{"compound": "non-crystalline InGaZnO4 formed by cooling at 3 kelvin per picosecond", "system": "Ga atom (bonded to 4 O; 2.66 Å from the defect) at an O vacancy holding two H (charge 0; as two H on metals; the missing O was bonded to 2 In and 1 Zn; nearest metals In at 2.0 Å, In at 2.1 Å, Zn at 2.2 Å, Ga at 2.9 Å and Zn at 3.3 Å)", "method": "HSE06 on r²SCAN geometries", "remark": "such values missed their lab check; a learned potential made the glass", "gallium-71 quadrupolar coupling C_Q [MHz]": 21.7}